PBEsol on rescaled r2SCAN geometries predicts that a self-supporting film (orientation (11-20), thickness 0.4 nm) of Al3Ni2 (P-3m1, No. 164) (2 atomic layers, 300 K, current along [0001]) (remark: not checked against measurements) has a ballistic conductance per width (Fermi level shifted by -0.2 eV) of 6.21 G₀/nm, a ballistic conductance per width (Fermi level shifted by -0.1 eV) of 6.31 G₀/nm, a ballistic conductance per width (Fermi level shifted by +0.1 eV) of 5.26 G₀/nm and a ballistic conductance per width (Fermi level shifted by +0.2 eV) of 4.92 G₀/nm. RPBE on r2SCAN geometries predicts that interstitial zinc (Zn_{i}) diffusion in tantalum metal (Ta) (P4_2/mnm, No. 136) (remark: not checked against measurements) has a solution energy at the highest saddle (against bulk Zn) of 3.67 eV. DFT (r2SCAN) gives interstitial molecular N2 in amorphous gallium zinc oxide (Ga:Zn = 1:2) (Fermi level at the conduction band minimum, against N2 gas) (remark: a learned potential made the glass; not checked against measurements; without dispersion) a standard deviation over sites beside voids of the formation energy (charge 0) of 0.25 eV. HSE06 on r2SCAN geometries predicts that ZnO (space group P63mc) doped with 1.2×10²¹ cm⁻³ As (2.78% of the Zn sublattice) (periodic array of neutral dopants, at the undoped r2SCAN lattice, site symmetry m, no spin-orbit coupling) (remark: not checked against measurements; another form is close in energy, and other methods may prefer it) has a shift on doping of the lowest level into which the conduction band edge splits of -2.133 eV, a spectral weight of the lowest level into which the conduction band edge splits of 12 %, a shift on doping of the second-lowest level into which the conduction band edge splits of 0.115 eV and a spectral weight of the second-lowest level into which the conduction band edge splits of 84 %. B3LYP-D4/C-PCM predicts that the second intermediate in the aqueous cleavage of the Ge-O bond of GeF3-OSi(OH)3 (a cluster model of a silicate of Ge) by H3PO4 (3 further explicit waters, etchant at 1 mol/L, associative path; at this point: adduct) has a Ge-O distance (bond to the leaving group) of 1.756 Å. LAK on r2SCAN+rVV10 geometries gives 2H-stacked MoTe2 (P63/mmc) in which fluorine substitutes for 1% of the tellurium atoms (impurity density 2.6×10²⁰ cm⁻³) (bulk layered crystal, periodic array of neutral dopants, at the undoped r2SCAN+rVV10 lattice, site symmetry m, no spin-orbit coupling) (remark: not checked against measurements; another form is close in energy, and other methods may prefer it) an energy of the conduction valley at K relative to the band edge (undoped host) of 0.171 eV, a change on doping in the energy of the conduction valley at K relative to the band edge of -0.032 eV, a depth of the valence valley at K below the valence band edge (undoped host) of 0.025 eV and a change on doping in the depth of the valence valley at K below the valence band edge of 0.007 eV. harmonic transition-state theory on RPBE//rev-vdW-DF2 gives the reaction chd* → cyclo[CH2CHCHCHCHCH]* + H* on Ru(0001) precovered with 1.3 hfac per nm² (1.59 nm² cell, chd: 1,3-cyclohexadiene, hfac: hexafluoroacetylacetonate) (remark: any barrier to entering the layer is left out; may be too fast, as any rise to the separated fragments isn't counted) a log10 of the reaction probability per collision from the gas (300 °C, if the layer doesn't block it) of 0.0. DFT (r2SCAN) predicts that diffusion of Bi along the Σ11 (113)[1-10] symmetric tilt GB in fcc Rh (remark: this method missed its lab check) has a migration barrier of the pair of substitutional Bi and a vacancy on Rh sites (along [1-10]) of 1.72 eV and a migration barrier of the pair of substitutional Bi and a vacancy on Rh sites (along [33-2]) of 2.41 eV. DD-PBE0 on HSE06 geometries gives the carbon–calcium complex (C_{O}–Ca_{Hf}) in monoclinic hafnium dioxide (charge -1, spin 1/2, on the O site with 3 Hf at a mean 2.08 Å, about C1 symmetry, nucleus: Hf with 7 O at 2.04 to 2.23 Å, 3.11 Å from the atom with the most spin) (remark: the isotropic part lacks core polarization) an isotropic ¹⁷⁷Hf hyperfine coupling a of 25.2 MHz and an axial ¹⁷⁷Hf hyperfine coupling b (A∥ = a + 2b) of 1.75 MHz. HSE06-D3(BJ)//r2SCAN+rVV10 predicts that the etch step SOCl2(g) → Cl (on 2 In) + SOCl (on 1 In and 1 O), with the surface's In-O parted (SOCl2 breaking its S-Cl bond) on clean bixbyite In2O3(111) surface (1.78 nm² cell) (remark: not checked against measurements) has an adsorption energy before reaction (negative if bound) of -1.03 eV and a reaction energy (from the separated reactants to the product) of -3.07 eV. transition-state theory on r2SCAN+rVV10 predicts that an isolated Ir adatom at an Al-alloyed B-type step edge on Ir(111) (Al in alternate edge sites) (remark: this method missed its lab check on barriers; the adatom is metastable, as it's lower once it enters or rearranges the surface; the program warned about an electronic state; the added element's arrangement is assumed; the prefactor is assumed, and may be tenfold off; only a scale, as the barrier is under 3 kT) has a rate per path of descending the step by exchange (400 °C) of 1.2e+11 s⁻¹. PBE0-D3(BJ)//ωB97X-D3(BJ) gives gaseous TeMe(OtBu) (name: (tert-butoxo)(methyl)tellurium) (remark: not checked against measurements) a vertical ionization energy of 7.68 eV, an adiabatic ionization energy of 7.36 eV, an adiabatic electron affinity of 0.60 eV and an anion vertical detachment energy of 1.67 eV. RPBE on r2SCAN geometries gives an extra Mo atom in amorphous TiB2 (relaxed from the largest voids, mean over sites) (remark: the same calculation in r2SCAN missed its lab check; a learned potential made the glass; the glass settled further at some sites; an estimate, as the glass settled further at some sites; single hops understate the barrier to diffusion) a solution energy at the easiest hop's saddle (against bulk Mo) of 1.76 eV. one-shot HSE06 on r2SCAN+rVV10 orbitals and geometries gives an M-phase (P21/c) HfO2 (-111) film with 6 layers of metal ions and vacuum on both sides (with 2 H2O taken up on each face, doped with 2 Gd for Hf and 1 O vacancy per 44 Å² cell, dopants in the outermost cation layer) (remark: not checked against measurements) a solution energy (taking up bixbyite Gd2O3 and giving off monoclinic HfO2) of -0.188 eV per Gd. ωB97M-V/SMD//B3LYP-D4 with 12 explicit outer waters predicts that the reaction [Ru(OH)4(H2O)2] + C6H8O7 ⇌ [Ru(C6H5O7)(OH)(H2O)2] + 3 H2O in aqueous solution (ligand, in any protonation state: citrate) (remark: not checked against measurements, and ωB97M-V/SMD's mean absolute error on binding constants is 2.5 log units) has a log10 of the equilibrium constant at 25 °C of 7.4 and a standard Gibbs energy of reaction at 25 °C of -42.5 kJ/mol. DFT (r2SCAN) gives an O atom (bonded to 4 Zn at 1.92 to 2.03 Å) in amorphous In-Zn mixed oxide with a molar In-to-Zn ratio of 1:5 (defect-free, quenched sample 5) (remark: such values missed their lab check; a learned potential made the glass) a quadrupole coupling C_Q of ¹⁷O of 1.11 MHz and a field-gradient asymmetry η of 0.70.